First-principles data

When Bi2La6Te3Se (C2/m) is calculated with r2SCAN+rVV10, the elastic constant (C11) is 137 GPa, the elastic constant (C12) is 17.6 GPa, the elastic constant (C13) is 22.3 GPa, the elastic constant (C22) is 100 GPa, the elastic constant (C23) is 61.3 GPa and the elastic constant (C33) is 93.2 GPa.
When Ni2Mn3Y (Cmmm) is calculated with r²SCAN, the elastic constant (C44) is 63.8 GPa, the elastic constant (C55) is 65.6 GPa and the elastic constant (C66) is 41.7 GPa.
We ran r²SCAN on Cu2AgTeS (P2_1/m) and found that its elastic constant (C11) is 69.6 GPa, its elastic constant (C12) is 40.9 GPa, its elastic constant (C13) is 38.8 GPa, its elastic constant (C22) is 74.8 GPa, its elastic constant (C23) is 29.9 GPa and its elastic constant (C33) is 73.2 GPa.
When Ga2Ag (P4/mmm) is calculated with r²SCAN, the elastic constant (C11) is 93.0 GPa, the elastic constant (C12) is 56.1 GPa, the elastic constant (C13) is 56.8 GPa, the elastic constant (C33) is 149 GPa, the elastic constant (C44) is 24.4 GPa and the elastic constant (C66) is 31.8 GPa.